Computed values

| formula | case | theory | remark | (+1/0) charge transition level above the VBM of amorphous Hf0.5Zr0.5O2 [eV] |
|---|---|---|---|---|
| near-interfacial V_O defect with one H atom added, a-Hf0.5Zr0.5O2 on a-SiO2 | 0.3 Å into the a-Hf0.5Zr0.5O2 from interface 1 | HISS | one site in one model; a metastable level in HSE06; the same calculation in HSE06 missed its lab check | 5.15 |